PdCu₂Al (F4̄3m) / PET-OMat-S (machine-learned potential) / c11: 139.7 GPa / c12: 143.6 GPa / c44: 76.17 GPa